DFT results

ωB97M-V//r²SCAN+rVV10 gives adsorbed SiH3(NiPr2) on clean GaN(10-10) (coverage 1.01 per nm², reacted: split into SiC6H16N (on Ga and N) and H (on Ga), 1 Si-H bond opened) (remark: not checked against measurements; other products may be lower) a reactive adsorption energy from the gas (negative if exothermic) of -3.50 eV.
ωB97M-V/C-PCM//B3LYP-D4 gives the aqueous cleavage of the Si-O bond of SiF3-OSO2OH (a cluster model of SiO2 in sulfuric acid) by HF (plus 3 explicit H2O, etchant conc. 1 M, proceeding associatively) (remark: this method missed its lab check) a Gibbs energy of the intermediate relative to the separated reactants (adduct, 25 °C) of -44.0 kJ/mol and a Gibbs energy of the product complex relative to the separated reactants (25 °C) of -35.6 kJ/mol.
PBEsol on HSE06 geometries predicts that Mg on Al's site next to a vacancy of O in θ-Al2O3 (C2/m) (charge 0, spin 1/2, on the O site with 3 Al at a mean 1.83 Å and the Al site with 6 O at a mean 1.93 Å, about C1 symmetry, nucleus: Al with 5 O at 1.85 to 1.91 Å, 3.45 Å from the atom with the most spin) (remark: this charge is never the stable one) has a quadrupole coupling eQVzz/h of ²⁷Al of 8.57 MHz and a net spin on the atom (in its Voronoi cell) of 0.119 electrons.
r²SCAN+rVV10 gives a PtSe2-supported SnSSe layer (S-Sn-Se bottom to top) in AbC AbC registry (sites labeled bottom to top, uppercase for anions and lowercase for cations, strained to the same lattice parameter) (remark: not checked against measurements) a valence band maximum relative to the vacuum above (at 0.31 of the way from Γ to K) of -5.578 eV, a share of the valence band maximum on layer 1 from the bottom of 87 %, a share of the valence band maximum on layer 2 from the bottom of 13 %, a conduction band minimum relative to the vacuum above (at M) of -5.019 eV, a share of the conduction band minimum on layer 1 from the bottom of 6 % and a share of the conduction band minimum on layer 2 from the bottom of 94 %.
r²SCAN predicts that a substitutional Be dopant in Zr (P6_3/mmc, hexagonal) has a magnetic moment of Be of 0 μB, a relaxation volume of -14.4 Å³ and a shortest Be-Zr distance of 3.07 Å.
r²SCAN gives V_O near the SiO2/Si(001) interface (5.9 Å into the amorphous SiO2 from interface 1, total charge +1, reaction: Si-H-Si → Si-Si + H on a nearby anion) (remark: one path at one site in one model; not checked against measurements) a forward barrier of 2.22 eV, a reverse barrier of 1.69 eV and a reaction energy (final less initial state) of 0.53 eV.
r²SCAN predicts that the S–vacancy pair moving on the Si sublattice in β-SiC (path: the lowest for long-range travel, charge +1) (remark: not checked against measurements) has a lowest principal value of the saddle's elastic dipole less the ground state's orientation average (positive if it expands the crystal) of -5.8 eV, a middle principal value of the saddle's elastic dipole less the ground state's orientation average (positive if it expands the crystal) of 10.2 eV and a highest principal value of the saddle's elastic dipole less the ground state's orientation average (positive if it expands the crystal) of 27.4 eV.
RPBE//rev-vdW-DF2 gives the reaction cyclo[CCHCHCHCH]* → CHCHCHCHC* on Si-terminated HfSi(210) (axes b < c < a) (remark: a much lower path may exist) an activation barrier from the adsorbed reactant of 1.93 eV.